## hafnium(IV) silicate (HfSiO$_{4}$) in I4$_{1}$/amd, No. 141, Al–F complex (Al$_{\mathrm{Si}}$–F$_{\mathrm{O}}$), charge -1, spin 1/2, about Cs symmetry, nucleus: Al with 3 O at 1.70 Å and 1 F at 1.74 Å, part of the defect, 3.84 Å from the atom with the most spin
DD-PBE0 on HSE06 geometries results
remark: this charge is never the stable one; the isotropic part lacks core polarization
a$_{iso}$(²⁷Al): 0.00 MHz
axial part b of the aluminum-27 hyperfine interaction (A∥ = A$_{iso}$ + 2b): 0.26 MHz

## InN (P63mc) with Te on 2.78% of the N sites (8.9×10²⁰ cm⁻³), periodic array of neutral dopants, at the undoped r2SCAN lattice, no spin-orbit coupling
TASK on r2SCAN geometries results
remark: not checked against measurements
ratio of free-electron concentration to dopant concentration: 1

## ruthenium monoaluminide (RuAl) in Pm$\bar{3}$m, No. 221, Y-on-Al substitution, rich limits from the elemental reference phases or the onset of spontaneous vacancy formation, neglecting secondary compound phases
PBEsol on r2SCAN geometries results
remark: not checked against measurements
solution energy of Y under Ru-rich conditions, relative to bulk Y: 0.58 eV
solution energy of Y under Al-rich conditions, relative to bulk Y: 1.83 eV

## wurtzite GaN in P63mc, Li on Ga's site next to interstitial Li, charge 0, spin 1/2, about Cs symmetry, nucleus: Ga with 4 N at 1.93 to 1.96 Å, 1.94 Å from the atom with the most spin
r2SCAN on HSE06 geometries results
remark: the isotropic part lacks core polarization; in a test radical the isotropic part was over 25% off the all-electron value
gallium-69 contact hyperfine constant: -83.8 MHz
⁶⁹Ga anisotropic hyperfine parameter b (A∥ = a + 2b): -1.94 MHz

## bare 4H-SiC(11-20), surface C atom (bonded to H and 3 Si; 0.1 Å below the adsorbate-free surface's top heavy atom) beside reacted acetic acid (split into C2H3O2 (on C and Si) and H (on C)), coverage 0.93 per nm²
PBEsol ΔSCF on r2SCAN+rVV10 geometries results
remark: other products may be lower
E$_{B}$(C 1s) (adsorbate-free surface E$_{vac}$ = 0, calibrated to one experimental line): 288.38 eV
C 1s core-level shift with respect to the substrate line: 0.28 eV

## decomposition of surface-bound CH$_{3}$CH$_{2}$OH to surface-bound CH$_{3}$CHOH and H on Mo(110) with 10.7 coadsorbed O atoms per nm², surface cell area 1.12 nm²
rev-vdW-DF2 results
remark: this method missed its lab check on clean surfaces' barriers; the layer rearranges into a lower form than its reference; the layer has a lower arrangement that the search missed
reverse E$_{a}$ relative to isolated adsorbed products: 1.08 eV

## reaction SiH3CH3* → CH3* + SiH3* on Si-terminated CoSi2(111) precovered with 3.4 (EtCp) per nm², surface cell area 1.49 nm²
harmonic transition-state theory on optB88-vdW//rev-vdW-DF2 results
remark: the same calculation in rev-vdW-DF2 missed its lab check on clean surfaces' barriers; the layer has a lower arrangement that the search missed; only an estimate, as no saddle converged
log10 k$_{fwd}$ (s⁻¹) at 200 °C: -22.7
log10 k$_{fwd}$ (s⁻¹) at 300 °C: -16.7
log10 k$_{fwd}$ (s⁻¹) at 400 °C: -12.4
log10 of the reactive sticking coefficient at 300 °C, neglecting site blocking by the layer: -28.0

## pristine monoclinic HfO$_{2}$(001), Ru atom (bonded to 4 O, and to O of the surface) of intact adsorbed RuO4, surface coverage 0.95 nm⁻²
PBEsol ΔSCF on r2SCAN+rVV10 geometries results
remark: its lab check passed, but had no case like this; the surface is metastable, as it has a lower form; its calibration, in a metal, may not carry over; a bond of the surface opens; less sure, as electrons probably drifted into a level that the hole pulls down; functionals disagree widely; less sure for a transition metal in a compound
E$_{B}$(Ru 3d5/2) (adsorbate-free surface E$_{vac}$ = 0, calibrated to one experimental line): 290.65 eV

## a single Au adatom on Pt(111) under 1.5% of biaxial compression
r2SCAN+rVV10 results
remark: this method missed its lab check on metal adatoms; the program warned about an electronic state
adatom binding energy relative to the free atom (negative = bound): -3.248 eV

## red copper oxide (Cu$_{2}$O) in Pn$\bar{3}$m, No. 224, N–N complex (N$_{\mathrm{O}}$–N$_{\mathrm{O}}$), ground-state configuration in each charge state
HSE06 results
remark: the spin is unsure; not checked against measurements
E(0/-) - E$_{VBM}$: 0.54 eV
pressure coefficient of the (0/-1) charge transition level with respect to the valence band edge: -5 meV/GPa
pressure coefficient of the (0/-1) transition level relative to the conduction band, as depth below the CBM: 28 meV/GPa

## PtSSe (Se-Pt-S from the bottom) on ZrS$_{2}$ bilayer in AbC BcA stacking, site order bottom to top, uppercase = anion, coherently strained layers
r2SCAN+rVV10 results
remark: not checked against measurements
stacking energy relative to AbC AbC: 16.35 meV per unit cell
van der Waals gap (distance between facing atomic planes): 3.148 angstrom
electrostatic potential offset between vacuum plateaus (top minus bottom): -657.8 mV
interlayer shear frequency ω$_{S}$ in the rigid-layer model: 14.1 cm-1
LB mode frequency (rigid-layer approximation): 32.8 cm-1
areal density of electrons transferred from the bottom to the top layer: -2.13 ×10¹² cm⁻²

## low-density amorphous InGaZnO$_{4}$ (4.75 g/cm³), O atom (neighbours Ga at 1.83 Å (which has 4 O), Zn at 1.98 Å (4 O), In at 2.09 Å (5 O)), defect-free, melt-quenched sample 7, broadened by 1 eV, energy scale aligned to the experimental peak of ZnO
LAK with a full core hole on r2SCAN geometries results
remark: not checked against measurements; a learned potential made the glass
O K-edge XANES peak height (absolute cross section, peak 1 of 4): 0.98 Mb
O K-edge absorption cross section at the 2nd of 4 peaks: 0.68 Mb
photoabsorption cross-section σ at the 3rd of 4 O K-edge peaks: 0.57 Mb
oxygen K-edge X-ray absorption cross section at peak 4 of 4: 0.42 Mb

## amorphous In-Zn oxide (In:Zn = 1:3), Zn atom (bonded to 4 O; 3.07 Å from the defect) at an O vacancy (charge 0; the missing O was bonded to 1 In and 3 Zn; nearest metals Zn at 1.6 Å, Zn at 1.8 Å, Zn at 1.8 Å, In at 2.6 Å and Zn at 3.1 Å)
LAK on r2SCAN geometries results
remark: such values missed their lab check; a learned potential made the glass; the sign means little, as η is near 1
⁶⁷Zn quadrupolar coupling constant C_Q: 24.4 MHz

## gas-phase protolysis MnCp2 + CH3CH2OH → Mn(CH3CH2O)Cp + CpH
PW6B95-D3(BJ)//ωB97X-D3(BJ) results
remark: the same calculation in ωB97M-V missed its lab check on activation energies; the saddle lies below the separated products; a ground state's spin is unsure
activation enthalpy at 298 K (from separated reactants, sextet path): 31.3 kJ/mol

## copper dialuminide (CuAl$_{2}$) in I4/mcm, No. 140, Rh randomly substituted for Cu, Cu-site fraction 36%, overall site fraction 11.9/100
PBEsol results
smallest nearest-neighbour separation between rhodium atoms: 2.55 angstrom
minimum interatomic distance r$_{min}$ for Rh-Cu pairs: 2.39 angstrom
minimum interatomic distance r$_{min}$ for Rh-Al pairs: 2.48 angstrom
smallest nearest-neighbour separation between copper atoms: 2.29 angstrom
minimum interatomic distance r$_{min}$ for Cu-Al pairs: 2.50 angstrom
smallest nearest-neighbour separation between aluminum atoms: 2.69 angstrom

## beta-Ga2O3 in C2/m, Li on Ga's site next to Si on Ga's site, charge -1, on the Ga site with 4 O at 1.84 to 1.87 Å and the Ga site with 6 O at 1.94 to 2.07 Å, atom: O with 1 Si at 1.68 Å and 2 Ga at 2.05 to 2.22 Å, 1.7 Å from the defect
r2SCAN results
ground-state q$_{Bader}$(O): -1.51 e
change in O Bader charge relative to the perfect crystal: -0.20 e